crystal & symmetry & system & functional & remark & result \\
\hline
MoVN2 & P6_3/mmc & (11-20) face, 4.2 Å film & r2SCAN & - & D(E) averaged from about 0.2 eV below to about 0.2 eV above E_F 0.733 states/eV per atom \\
CuPtHf2 & P4/mmm & - & RPBE & - & D(E) averaged from about 0.2 eV below to about 0.2 eV above E_F 0.766 states/eV per atom \\
AlAs & - & (001) film, about 8 Å thick, with In for the outermost Al & optB88-vdW & - & D(E) averaged from about 0.2 eV below to about 0.2 eV above E_F 0.432 states/eV per atom \\
WSiC2 & P3m1 & (11-20) face, 4.6 Å film & LDA & - & D(E) averaged from about 0.2 eV below to about 0.2 eV above E_F 0.426 states/eV per atom \\
MoTa5C6 & C2/m & (100) face, 4.7 Å film & r2SCAN & - & D(E) averaged from about 0.2 eV below to about 0.2 eV above E_F 0.645 states/eV per atom \\
B27 TiSi & - & (100) face, 6.5 Å film & PBE & doubtful & D(E) averaged from about 0.2 eV below to about 0.2 eV above E_F 0.554 states/eV per atom \\
PbGeCTe & P3m1 & two-dimensional crystal, 3 layers & LDA & - & D(E) averaged from about 0.2 eV below to about 0.2 eV above E_F 0.230 states/eV per atom \\
MoSi2-type PdZr2 & - & (100) face, 6.6 Å film & r2SCAN & - & D(E) averaged from about 0.2 eV below to about 0.2 eV above E_F 0.827 states/eV per atom \\
zinc-blende TaC & - & (110) face, 11.8 Å film & LDA & - & D(E) averaged from about 0.2 eV below to about 0.2 eV above E_F 0.402 states/eV per atom \\
CrMoCN & P-6m2 & (11-20) surface, 6.9 Å film & PBEsol & doubtful & D(E) averaged from about 0.2 eV below to about 0.2 eV above E_F 0.642 states/eV per atom \\
NbVS4 & Cmmm & (100) face, 16.4 Å film & PBEsol & - & D(E) averaged from about 0.2 eV below to about 0.2 eV above E_F 0.731 states/eV per atom \\
CsCl-type CdGd & Pm-3m & - & PBEsol & - & D(E) averaged from about 0.2 eV below to about 0.2 eV above E_F 1.103 states/eV per atom; ⟨v_F⟩ 2.974 10⁵ m/s; electron spin polarization in an energy window around E_F 8.96 %; maximum spin magnetic moment on a single atom 7.192 Bohr magnetons \\